At the vdW-DF-cx level, Ti$_4$Pd$_4$Zn (I4/mmm, #139) shows a density of states within about 0.2 eV of the Fermi level of 0.910 states/eV per atom.
According to DFT-r2SCAN, a (11$\bar{2}$0)-oriented surface of LaAu$_2$In (P6$_3$/mmc, #194) (12.0-Å-thick slab) has a density of states within about 0.2 eV of the Fermi level of 0.658 states/eV per atom.
At the DFT-r2SCAN level, UIrSi$_3$ (I4mm, #107) shows a density of states within about 0.2 eV of the Fermi level of 0.542 states/eV per atom, a spin polarisation near the Fermi level of 50.52 % and a largest spin moment on one atom of 2.376 μB.
According to DFT-r2SCAN, a (110)-oriented surface of Zr$_2$AuZn (P4/mmm, #123) (8.7-Å-thick slab) has a density of states within about 0.2 eV of the Fermi level of 1.080 states/eV per atom.
At the TASK level, a (10$\bar{1}$0)-oriented surface of HfRuGa (P$\bar{6}$2m, #189) (18.2-Å-thick slab) shows a density of states within about 0.2 eV of the Fermi level of 0.409 states/eV per atom.
According to DFT-HSE06, a (110)-oriented surface of VRhSb (F$\bar{4}$3m, #216) (4.2-Å-thick slab) has a density of states within about 0.2 eV of the Fermi level of 0.649 states/eV per atom, a spin polarisation near the Fermi level of 5.95 % and a largest spin moment on one atom of 2.061 μB.
According to DFT-r2SCAN, a (100)-oriented surface of MgSc$_2$Au$_2$ (P4/mbm, #127) (19.1-Å-thick slab) (remark: doubtful: the cells may differ in a second way, such as a distortion that only some of them made, so their differences needn't come from the stated change) has a density of states within about 0.2 eV of the Fermi level of 0.694 states/eV per atom.
According to DFT-PBEsol, a (110)-oriented surface of MoRh$_3$Zn$_2$ (P4/mmm, #123) (6.0-Å-thick slab) has a density of states within about 0.2 eV of the Fermi level of 0.931 states/eV per atom.
At the optPBE-vdW level, a (100)-oriented surface of Ir$_3$Ni (I4/mmm, #139) (9.4-Å-thick slab) shows a density of states within about 0.2 eV of the Fermi level of 1.446 states/eV per atom.
At the WC level, a (110)-oriented surface of Ba$_2$LaAu (P4mm, #99) (13.8-Å-thick slab) shows a density of states within about 0.2 eV of the Fermi level of 1.298 states/eV per atom.
At the DFT-PBEsol level, a (001)-oriented surface of CrAl$_2$ (I4$_1$/amd, #141) (11.5-Å-thick slab) shows a density of states within about 0.2 eV of the Fermi level of 0.654 states/eV per atom, a spin polarisation near the Fermi level of 21.97 % and a largest spin moment on one atom of 2.857 μB.
According to WC, a (101)-oriented surface of BaMgAu (P4/nmm, #129) (7.9-Å-thick slab) has a density of states within about 0.2 eV of the Fermi level of 0.697 states/eV per atom.
At the r2SCAN+D3(BJ)-ATM level, a (110)-oriented surface of Ca$_3$Ga$_4$Si$_2$ (C2/m, #12) (7.8-Å-thick slab) shows a density of states within about 0.2 eV of the Fermi level of 0.477 states/eV per atom.
According to DFT-PBEsol, a (10-10) film of Pd$_2$Te$_3$ (ca. 11 Å thick, outermost tellurium exchanged for selenium) has a density of states within about 0.2 eV of the Fermi level of 0.397 states/eV per atom.
At the DFT-r2SCAN level, a (010)-oriented surface of CoCu$_2$Al$_4$ (Cm, #8) (6.9-Å-thick slab) shows a density of states within about 0.2 eV of the Fermi level of 0.506 states/eV per atom.
At the DFT-PBEsol level, a (11$\bar{2}$0)-oriented surface of BaRhPd$_2$Ga$_4$ (R$\bar{3}$m, #166) (4.2-Å-thick slab) shows a density of states within about 0.2 eV of the Fermi level of 0.696 states/eV per atom.
At the HISS level, a (100)-oriented surface of Sr$_2$Sc$_2$Bi$_2$S (I4/mmm, #139) (7.3-Å-thick slab) shows a density of states within about 0.2 eV of the Fermi level of 0.440 states/eV per atom.
According to DFT-HSE06, a (11$\bar{2}$0)-oriented surface of NiAg$_2$Al$_5$ (R3m, #160) (4.3-Å-thick slab) (remark: doubtful: the cells may differ in a second way, such as a distortion that only some of them made, so their differences needn't come from the stated change) has a density of states within about 0.2 eV of the Fermi level of 0.278 states/eV per atom.
According to DFT-PBEsol, a (11$\bar{2}$0)-oriented surface of Rb$_4$PtAs$_2$ (R$\bar{3}$m, #166) (8.7-Å-thick slab) has a density of states within about 0.2 eV of the Fermi level of 0.935 states/eV per atom.
At the DFT-PBEsol level, a (10-10) film of Y$_3$PdAl$_3$Si$_2$ (about 12 Å thick, orientation given in the ordered crystal's axes, with lutetium in place of the outermost yttrium) shows a density of states within about 0.2 eV of the Fermi level of 0.320 states/eV per atom.
At the SOGGA level, a (10$\bar{1}$0)-oriented surface of Zr$_3$Pt$_2$AuAl$_3$ (P$\bar{6}$2m, #189) (11.8-Å-thick slab) shows a density of states within about 0.2 eV of the Fermi level of 0.607 states/eV per atom.
According to DFT-r2SCAN, a (001) film of Sc2N (about 7 Å thick, with Ti for the outermost Sc) has a density of states within about 0.2 eV of the Fermi level of 0.514 states/eV per atom, a spin polarisation near the Fermi level of 13.35 % and a largest spin moment on one atom of 1.212 μB.
At the HSEsol level, a (11$\bar{2}$0)-oriented surface of ordered Mg$_2$PtIn$_{0.5}$Al$_{0.5}$ (P$\bar{6}$m2, #187) (4.5-Å-thick slab) shows a density of states within about 0.2 eV of the Fermi level of 0.544 states/eV per atom.
At the r2SCAN+SOC level, a (110)-oriented surface of Ba$_3$Au$_2$Ge$_4$ (C2/m, #12) (8.3-Å-thick slab) shows a density of states within about 0.2 eV of the Fermi level of 0.553 states/eV per atom.
At the WC level, a (110)-oriented surface of MgTi$_2$Mo (P4/mmm, #123) (9.1-Å-thick slab) shows a density of states within about 0.2 eV of the Fermi level of 1.252 states/eV per atom.
According to DFT-HSE06, a (100)-oriented surface of Ag$_7$Cu$_2$ (P$\bar{1}$, #2) (19.2-Å-thick slab) (remark: doubtful: a label or description may not fit the structure that was computed) has a density of states within about 0.2 eV of the Fermi level of 0.220 states/eV per atom.
At the DFT-HSE06 level, niobium dioxide (NbO$_2$) (P$\bar{1}$, #2) shows a density of states within about 0.2 eV of the Fermi level of 0.155 states/eV per atom.
At the WC level, the (110) surface of MgSc2Hf (P4/mmm) (6.8 Å film) shows a density of states within about 0.2 eV of the Fermi level of 1.488 states/eV per atom.
According to OFR2, a (010)-oriented surface of Sr$_2$ZnGeN (P2$_1$/m, #11) (9.4-Å-thick slab) has a density of states within about 0.2 eV of the Fermi level of 0.731 states/eV per atom.
At the DFT-HSE06 level, the (110) surface of Mo4Cr5 (I4/mmm) (12.6 Å film) shows a density of states within about 0.2 eV of the Fermi level of 0.556 states/eV per atom.
According to SG4, a (001) film of Ti$_5$WRu$_6$ (around 13 Å thick, {110} surface in the parent cubic setting, substitutional Ir on the outermost Ru sites) has a density of states within about 0.2 eV of the Fermi level of 0.467 states/eV per atom.
According to DFT-HSE06, a (001)-oriented surface of Fe$_5$Co$_6$Al (Immm, #71) (11.9-Å-thick slab) has a density of states within about 0.2 eV of the Fermi level of 0.136 states/eV per atom, a spin polarisation near the Fermi level of 97.47 % and a largest spin moment on one atom of 3.341 μB.